## monoclinic Cu2NiIr (C2/m), +2% biaxial strain in (100), no Poisson relaxation
HSE06 results
DOS within ~0.2 eV of EF: 0.376 states/eV per atom
Fermi-surface average of vF: 5.584 10⁵ m/s
elastic strain energy: 15.53 meV/atom
⟨σ∥⟩ (tension positive): 9.678 GPa

## orthorhombic PtCoRuTa (Pmmm)
BEEF-vdW results
DOS within ~0.2 eV of EF: 0.727 states/eV per atom
Fermi-surface average of vF: 3.569 10⁵ m/s

## Y2TiCoSi2 (P-4m2)
r2SCAN results
remark: doubtful
DOS within ~0.2 eV of EF: 0.856 states/eV per atom

## tetragonal uranium nitride chloride (UNCl) (P4/nmm)
PBEsol results
remark: doubtful
DOS within ~0.2 eV of EF: 1.728 states/eV per atom
spin polarisation near the Fermi level: 98.57 %